{"formula": "Al₃Cu₈", "sg": "C2/m", "case": "(100) surface plane, 8.0 Å thin film", "xc": "EAM (force field)", "surface formation energy [J/m2]": 1.58}
{"formula": "Mg6PtAg2", "sg": "P-3m1", "case": "(10-11) surface, 11.0 Å film", "xc": "mBEEF", "remark": "doubtful: it includes the strain energy of another functional's geometry", "surface formation energy [J/m2]": 0.91}
{"formula": "SnPtMg₂", "sg": "P6₃/mmc", "case": "(0001) surface plane, 8.4 Å thin film", "xc": "LDA", "remark": "doubtful: it includes the strain energy of another functional's geometry", "surface formation energy [J/m2]": 1.02}
{"formula": "KPrO2", "sg": "R-3m", "case": "(11-20) surface, 3.6 Å film", "xc": "PBEsol", "surface formation energy [J/m2]": 0.70}
{"formula": "Al₅Co₄Ta", "sg": "P4/mmm", "case": "(101) surface plane, 11.1 Å thin film", "xc": "vdW-DF", "remark": "doubtful: it includes the strain energy of another functional's geometry", "surface formation energy [J/m2]": 2.46}
{"formula": "TaRuCo2", "sg": "I4/mmm", "case": "(100) surface, 7.4 Å film", "xc": "HSE06", "remark": "doubtful: it includes the strain energy of another functional's geometry", "surface formation energy [J/m2]": 3.25}
{"formula": "Ga₂CaSiN₄", "sg": "I-42m", "case": "(100) surface plane, 12.3 Å thin film", "xc": "PET-OMat-S (machine-learned potential)", "surface formation energy [J/m2]": 2.07}
{"formula": "Ca2AlSi", "sg": "Amm2", "case": "(010) surface, 11.1 Å film", "xc": "r2SCAN", "surface formation energy [J/m2]": 0.97}
{"formula": "Bi₂Ca₃NaH", "sg": "Immm", "case": "(100) surface plane, 6.9 Å thin film", "xc": "r2SCAN", "surface formation energy [J/m2]": 0.95}
{"formula": "In₃PAs₂", "sg": "Imm2", "case": "(100) surface plane, 6.4 Å thin film", "xc": "PBEsol", "surface formation energy [J/m2]": 0.63}
{"formula": "Al₂IrSc", "sg": "Cmcm", "case": "(001) surface plane, 3.5 Å thin film", "xc": "TM", "remark": "doubtful: it includes the strain energy of another functional's geometry", "surface formation energy [J/m2]": 2.08}
{"formula": "copper indium ditelluride", "sg": "Pmn2₁", "case": "(100) surface plane, 11.0 Å thin film", "xc": "r2SCAN", "surface formation energy [J/m2]": 0.31}
{"formula": "Pb3SSe2", "sg": "C2/c", "case": "(010) surface, 6.4 Å film", "xc": "HSE06", "remark": "doubtful: it includes the strain energy of another functional's geometry", "surface formation energy [J/m2]": 0.58}
{"formula": "Ag₂PdBa", "sg": "R-3m", "case": "(10-10) surface plane, 8.0 Å thin film", "xc": "rev-vdW-DF2", "remark": "doubtful: it includes the strain energy of another functional's geometry", "surface formation energy [J/m2]": 0.83}
{"formula": "Sn₄NiPd", "sg": "P2₁/c", "case": "(010) surface plane, 13.9 Å thin film", "xc": "HSE03", "remark": "doubtful: it includes the strain energy of another functional's geometry", "surface formation energy [J/m2]": 0.69}
{"formula": "beta-HCoO₂", "case": "(10-10) surface plane, 4.1 Å thin film", "xc": "r²SCAN+rVV10", "surface formation energy [J/m2]": 2.64}
{"formula": "Cu₂LaF₆", "sg": "C2/m", "case": "(010) surface plane, 8.1 Å thin film", "xc": "HISS", "remark": "doubtful: it includes the strain energy of another functional's geometry", "surface formation energy [J/m2]": 0.16}
{"formula": "PdSrF₆", "sg": "R-3m", "case": "(11-20) surface plane, 14.5 Å thin film", "xc": "r²SCAN+rVV10", "surface formation energy [J/m2]": 0.38}
{"formula": "GaNi₂Sc₃", "sg": "P4/mmm", "case": "(110) surface plane, 4.5 Å thin film", "xc": "BEEF-vdW", "remark": "doubtful: it includes the strain energy of another functional's geometry", "surface formation energy [J/m2]": 1.27}
{"formula": "SnNi₈As₂", "sg": "P-1", "case": "(100) surface plane, 8.2 Å thin film", "xc": "LDA", "remark": "doubtful: it includes the strain energy of another functional's geometry", "surface formation energy [J/m2]": 1.77}
{"formula": "Ti2CuAl3", "sg": "P63/mmc", "case": "(10-10) surface, 13.3 Å film", "xc": "LDA", "remark": "doubtful: it includes the strain energy of another functional's geometry", "surface formation energy [J/m2]": 1.97}
{"formula": "Co₄FeMn₅", "sg": "P4/mmm", "case": "(110) surface plane, 4.0 Å thin film", "xc": "PET-OMat-S (machine-learned potential)", "surface formation energy [J/m2]": 2.45}
{"formula": "InBa", "sg": "Cmcm", "case": "(001) surface plane, 11.0 Å thin film", "xc": "PET-MAD-S 1.6 (machine-learned potential)", "surface formation energy [J/m2]": 0.48}
{"formula": "ZnIrScY", "sg": "F-43m", "case": "(110) surface plane, 9.5 Å thin film", "xc": "PET-OMAD-S (machine-learned potential)", "surface formation energy [J/m2]": 1.12}